The (001) surface of diamond-cubic Ge (Fd-3m) (5.8 Å film, hydrogen-capped) was studied in HSE06, where its computed smallest direct gap equals 2.650 eV.
Within SevenNet-0 (machine-learned potential), spinel ZnIn$_{2}$O$_{4}$ is found to have a bulk modulus of 135 GPa.
Within r2SCAN, the CoPt$_{2}$Ni (110) surface (Pmmm) (8.7 Å thick) is found to have a work function of 5.08 eV.
TiAlGa$_{2}$O$_{6}$ (R3) was studied in SevenNet-l3i5 (machine-learned potential), where its volume equals 10.0 Å³/atom.
Within PBEsol, CsRbCd$_{2}$Br$_{6}$ (Fm-3m) (remark: doubtful) is found to have a mean electronic relative permittivity of 4.418 and a long-wavelength refractive index (mean over directions) of 2.102.
Within PBE, the NiCu$_{4}$ (001) surface (C2/m) (5.4 Å thick) is found to have a mean distance to the nearest neighbour of 2.473 Å, a distance between the film's outermost nuclei of 4.134 Å and a shortest distance between two atoms of 2.463 Å.
Within HSE06@PBE, the tetragonal ZrO$_{2}$ (100) surface (9.1 Å thick) is found to have an electron affinity of 1.51 eV. Experimentally, ZrO2 (phase not stated) has an electron affinity of 2.07 eV.
Within PBEsol, a neutral vacancy on the Rh sublattice in spinel MnRh$_{2}$O$_{4}$ (simulation box of 28 atoms) is found to have a mean outward shift of the defect site's first shell of neighbours of 0.193 Å and a largest shift of a host atom of 0.237 Å.
Zn$_{2}$TiO$_{4}$ (P4$_{1}$22) was studied in MACE-MPA-0 (machine-learned potential), where its energy of formation equals -2.25 eV/atom. Measurements on it find a formation enthalpy of -2.4427 eV/atom (tetragonal, 298 K).
Within HSE06, Ga substituting for Zn (site 2 of 3) in 9R-ZnS (R3m) (8.33% Ga) (remark: doubtful) is found to have a net spin moment of the cell of 0.487 μB and a largest spin moment on one atom of 0.165 μB.
Within PBEsol, Mg$_{4}$SnGeSi$_{2}$N$_{8}$ (P1) is found to have a density of 4.052 g/cm³, a mean distance to the nearest neighbour of 1.856 Å, a lattice constant a of 5.160 Å, a lattice constant b of 5.493 Å, a lattice constant c of 6.604 Å and a mean distance from Ge to its 4 nearest neighbours of 1.878 Å.
In$_{4}$AlAs$_{2}$P$_{2}$Sb (C2) was studied in SCAN, where its computed band gap equals 0.68 eV.
Within r2SCAN, a neutral Zr antisite on the Ti site in ZrTiC$_{2}$ (P4/mmm) (32 atoms per supercell, pure elements as reference) (remark: doubtful: it includes the strain energy of another functional's geometry) is found to have a defect formation energy of -0.31 eV.
A sheet of beta-InSe (P63/mmc) (3 layers) was studied in PBE+D3(BJ), where its mean distance to the nearest neighbour equals 2.661 Å, its height between the outermost atoms equals 22.13 Å and its mean spacing of the layers equals 8.375 Å.
F replacing O (site 1 of 4) in ZrTi$_{3}$O$_{8}$ (P2/m) (1-in-16 replacement) was studied in LDA+U, where its net spin moment of the cell equals 1 μB and its largest spin moment on one atom equals 0.292 μB.
the CoNiAl$_{2}$ (110) surface (P4/mmm) (4.1 Å thick) was studied in PBE, where its density of states within about 0.2 eV of the Fermi level equals 0.796 states/eV per atom and its largest spin moment on one atom equals 0.000 μB.